First-principles data

## Ni2ZrHfSi4 (No. 6)
DFT (LDA) results
average Ni-site bond length (7 nearest neighbors): 2.424 Å